{"compound": "PdCu2", "space_group": "I4/mmm", "system": "(001) surface, 4.5 Å film", "method": "TM", "remark": "doubtful", "electron work function [eV]": 4.5}
{"compound": "ZrTaC₂", "space_group": "P4/nmm", "system": "(100) surface plane, thickness t = 4.8 Å", "method": "PBEsol", "electron work function [eV]": 3.7}
{"compound": "Au4Cu", "space_group": "I4/m", "system": "(100) surface, 12.8 Å film", "method": "PBEsol", "electron work function [eV]": 5.1}
{"compound": "IrNi", "space_group": "I4₁/amd", "system": "(001) surface plane, thickness t = 9.3 Å", "method": "r2SCAN", "electron work function [eV]": 5.3}
{"compound": "Au₂Cu₃", "space_group": "R3̄m", "system": "(0001) surface plane, thickness t = 3.6 Å", "method": "r2SCAN+rVV10", "remark": "doubtful: the k-mesh, or the interpolation on it, may be too coarse", "electron work function [eV]": 5.2}
{"compound": "BaNiGe", "system": "thin film exposing the (001) face, ca. 8 Å thick, in the ordered crystal's own setting", "method": "PBEsol", "electron work function [eV]": 4.1}
{"compound": "La₃Pt₃P₂", "space_group": "Cmcm", "system": "(001) surface plane, thickness t = 7.7 Å", "method": "HSE06", "electron work function [eV]": 3.8}
{"compound": "Hf3S2SeTe3", "space_group": "R3", "system": "sheet, 2 layers", "method": "rVV10", "remark": "doubtful", "electron work function [eV]": 4.8}